Calculated properties

[DFT-LDA] FeMn (P4/mmm) (remark: doubtful): DOS within ~0.2 eV of EF = 1.534 states/eV per atom, Fermi-surface average of vF = 3.237 10⁵ m/s
[DFT-LDA] CuAl5 (P2/m), (001) surface, 13.3 Å film: DOS within ~0.2 eV of EF = 0.384 states/eV per atom
[DFT-LDA] MnP-type CrP (Pnma): DOS within ~0.2 eV of EF = 0.874 states/eV per atom
[r2SCAN meta-GGA] ZrS (P6_3/mmc): DOS within ~0.2 eV of EF = 0.390 states/eV per atom, Fermi-surface average of vF = 3.868 10⁵ m/s
[SCAN] Nb(110) surface, d_slab = 13.8 Å: DOS within ~0.2 eV of EF = 1.283 states/eV per atom
[DFT (PBE)] VCrH(010) surface (Cm), d_slab = 7.2 Å (remark: doubtful): DOS within ~0.2 eV of EF = 0.789 states/eV per atom
[r2SCAN meta-GGA] SnGe (P63/mmc), (11-20) surface, 4.1 Å film: DOS within ~0.2 eV of EF = 0.531 states/eV per atom
[DFT (PBE)] β-Co(111) surface, d_slab = 12.0 Å: DOS within ~0.2 eV of EF = 0.909 states/eV per atom, degree of spin polarisation around EF = -66.57 %, highest spin magnetic moment among all atomic sites = 1.760 Bohr magnetons
[optB86b-vdW] CoPd (R-3m), (11-20) surface, 9.4 Å film: DOS within ~0.2 eV of EF = 1.293 states/eV per atom, degree of spin polarisation around EF = -77.16 %, highest spin magnetic moment among all atomic sites = 2.005 Bohr magnetons
[DFT (PBE)] L10 AuCu (P4/mmm): DOS within ~0.2 eV of EF = 0.315 states/eV per atom, Fermi-surface average of vF = 11.12 10⁵ m/s
[PW91] L12 Fe3Pt(111) surface (Pm-3m), d_slab = 8.5 Å: DOS within ~0.2 eV of EF = 1.159 states/eV per atom, degree of spin polarisation around EF = -71.24 %, highest spin magnetic moment among all atomic sites = 2.901 Bohr magnetons
[DFT (PBE)] TiSi(100) surface (Cmmm), d_slab = 7.3 Å: DOS within ~0.2 eV of EF = 0.724 states/eV per atom
[vdW-DF] PdNiSi2 (Pmn21), (010) surface, 5.4 Å film: DOS within ~0.2 eV of EF = 0.720 states/eV per atom
[DFT-LDA] YAlGe (Cmcm): DOS within ~0.2 eV of EF = 0.278 states/eV per atom
[r2SCAN meta-GGA] V2CSi(11-20) surface (R-3m), d_slab = 8.6 Å: DOS within ~0.2 eV of EF = 0.664 states/eV per atom
[vdW-DF2] NiAg, (110) surface slab, ~8 Å thick, outermost Ag replaced by Li: DOS within ~0.2 eV of EF = 1.324 states/eV per atom, degree of spin polarisation around EF = -70.88 %, highest spin magnetic moment among all atomic sites = 0.464 Bohr magnetons
[AM05] Ta2WMo2 (C2/m), (100) surface, 6.5 Å film: DOS within ~0.2 eV of EF = 1.160 states/eV per atom
[DFT (PBE)] Pt2Cu3(10-11) surface (R-3m), d_slab = 9.2 Å: DOS within ~0.2 eV of EF = 0.681 states/eV per atom
[vdW-DF-cx] Ti, (0001) surface slab, ~12 Å thick, outermost Ti replaced by Cu (remark: doubtful): DOS within ~0.2 eV of EF = 0.586 states/eV per atom
[DFT (PBE)] B2 RuAl(110) surface, d_slab = 4.2 Å: DOS within ~0.2 eV of EF = 1.491 states/eV per atom
[DFT-LDA] hcp Ir (P63/mmc), (11-20) surface, 5.5 Å film: DOS within ~0.2 eV of EF = 1.714 states/eV per atom
[DFT (PBE)] IrPtSi2(010) surface (P2_1/m), d_slab = 3.5 Å: DOS within ~0.2 eV of EF = 0.523 states/eV per atom
[rSCAN] C49 TiSi2 (Cmcm): DOS within ~0.2 eV of EF = 0.247 states/eV per atom
[DFT (PBEsol)] MnP(001) surface (Pnma), d_slab = 11.6 Å: DOS within ~0.2 eV of EF = 0.675 states/eV per atom, degree of spin polarisation around EF = -22.59 %, highest spin magnetic moment among all atomic sites = 2.018 Bohr magnetons